Simulation summary

Formula	Symmetry	Functional	Result
AgAlSnS4	Imma	r²SCAN	valence-band separation Ev1 − Ev2 0.00 eV
Na2DyTmSe4	P2/m	r2SCAN+rVV10	hole effective mass along the a axis 0.52 m_e; mh* along b 0.52 m_e; hole effective mass mh* normal to the (001) plane 3.0 m_e
Sr2HfSnO6	Fm-3m, No. 225	r²SCAN	valence-band separation Ev1 − Ev2 0.00 eV
ordered CaTe0.75S0.25	P2/c, No. 13	r2SCAN+rVV10	conduction-band effective mass 0.39 m_e